* clean Si(111)-2×2 with adatoms, band of the Si-H stretch of SiH3 bonded to Si (one mode per cell) at the reacting site after the step Si2H6(g) → Si2H5* + H* (at an adatom and the nearest rest atom (bare Si and bare Si)), 1.5 nm² cell: r2SCAN+rVV10 (remark: not checked against measurements; this method's intensities are noisy on Si and Ge, and weak ones by twofold or more; the product may have lower forms) IR band intensity per simulation cell (electric field along the surface normal) 21 km/mol
* α-cristobalite SiO₂(101) slab bearing 4.9 single silanols (≡Si-OH) per square nanometer of surface, band of the O-H stretch of hydrogen-bonded OH bonded to Si (one mode per cell) at the reacting site after the step Hf-O-H* + ZrCl4 → Hf-O-ZrCl3* + HCl (earlier: HfCl4 binds at O-H and loses Cl as HCl, then H2O replaces the grafted group's Cl with OH, releasing HCl (three times)), 1.6 nm² cell: PBEsol (remark: not checked against measurements; the product may have lower forms; rough, from few k-points) IR intensity per cell summed over both in-plane directions 1300 km/mol